Simulation summary

| compound | symmetry | theory | remark | result |
|---|---|---|---|---|
| Ga6AlInAs7Sb | Cm | r2SCAN | - | lattice constant a 13.42 Å; lattice constant b 8.157 Å; lattice constant c 7.059 Å; density 5.185 g/cm³; mean distance to the nearest neighbour 2.478 Å; β of the conventional cell 90.02 ° |
| IrNa<sub>4</sub>S<sub>4</sub> | #12 | vdW-DF-cx | not the ground state; doubtful: it includes the strain energy of another functional's geometry | formation energy -0.78 eV/atom |